- WNi4/gallium phosphide (001) interface: r2SCAN with HSE06 band edges (remark: this method failed its lab check) n-type Schottky barrier 1.36 eV, p-type Schottky barrier 0.87 eV
- scandium monoselenide/gallium phosphide (001) interface: r2SCAN with HSE06 band edges (remark: this method failed its lab check) n-type Schottky barrier 0.92 eV, p-type Schottky barrier 1.31 eV
- ReB2 on Si(110): r2SCAN with HSE06 band edges (remark: this method failed its lab check) n-type Schottky barrier 0.50 eV, p-type Schottky barrier 0.61 eV
- CaSi on InAlP2(001): r2SCAN with HSE06 band edges (remark: this method failed a lab check: a barrier's change between two contacts on one III–V crystal; this method failed a lab check: a barrier's change between two nitrides or other such compounds on Si or Ge) n-type Schottky barrier 0.80 eV, p-type Schottky barrier 1.43 eV
- MgAg/aluminum nitride (0001) interface: r2SCAN with HSE06 band edges (remark: this method failed its lab check) n-type Schottky barrier 2.43 eV, p-type Schottky barrier 3.17 eV
- zinc/zinc selenide (001) interface: r2SCAN with HSE06 band edges (remark: this method failed a lab check: a barrier's change between two contacts on one III–V crystal; this method failed a lab check: a barrier's change between two nitrides or other such compounds on Si or Ge) n-type Schottky barrier 0.64 eV, p-type Schottky barrier 1.65 eV [lab value: Zn on ZnSe: Schottky barrier for electrons = 0.85 eV ((001) face, laterally homogeneous contact)]
- iridium(100) on magnesium cyanamide (01-12): r2SCAN+rVV10 with HSE06 band edges (remark: this method failed a lab check: a barrier's change between two metals on one substrate) n-type Schottky barrier 2.63 eV, p-type Schottky barrier 2.39 eV
- α-W(110) on indium nitride (10-10): r2SCAN+rVV10 with HSE06 band edges (remark: this method failed a lab check: a barrier's change between two metals on one substrate) n-type Schottky barrier -0.64 eV, p-type Schottky barrier 1.32 eV
- Lu on c-BN(110): r2SCAN with HSE06 band edges (remark: this method failed its lab check) n-type Schottky barrier 3.30 eV, p-type Schottky barrier 2.48 eV
- lanthanum monoselenide (100) on scandium(III) sulfide (001): r2SCAN+rVV10 with HSE06 band edges (remark: this method failed a lab check: a barrier's change between two metals on one substrate) n-type Schottky barrier 0.21 eV, p-type Schottky barrier 1.72 eV
- 1L tin monoxide in contact with vanadium nitride (100): r2SCAN+rVV10 with HSE06 band edges (remark: this method failed a lab check: a barrier's change between two contacts, against spectra) n-type Schottky barrier 1.417 eV, p-type Schottky barrier 2.572 eV
- RhSb/zinc oxide (000-1) interface: r2SCAN with HSE06 band edges (remark: this method failed its lab check) n-type Schottky barrier 0.67 eV, p-type Schottky barrier 1.83 eV
- Er3Si5/gallium arsenide (001) interface: r2SCAN with HSE06 band edges (remark: this method failed a lab check: a barrier's change between two contacts on one III–V crystal; this method failed a lab check: a barrier's change between two nitrides or other such compounds on Si or Ge; 4f levels left out) n-type Schottky barrier 0.29 eV, p-type Schottky barrier 0.94 eV
- α-W(100) on 6H silicon carbide (10-10): r2SCAN+rVV10 with HSE06 band edges (remark: this method failed a lab check: a barrier's change between two metals on one substrate) n-type Schottky barrier 1.50 eV, p-type Schottky barrier 1.41 eV
- Fm-3m Co(111) on Fm-3m CaF2(111): r2SCAN+rVV10 with HSE06 band edges (remark: this method failed a lab check: a barrier's change between two metals on one substrate) n-type Schottky barrier 3.83 eV, p-type Schottky barrier 5.66 eV
- Cu3Au(110) on boron subarsenide (10-11): r2SCAN+rVV10 with HSE06 band edges (remark: this method failed a lab check: a barrier's change between two metals on one substrate) n-type Schottky barrier 1.77 eV, p-type Schottky barrier 1.62 eV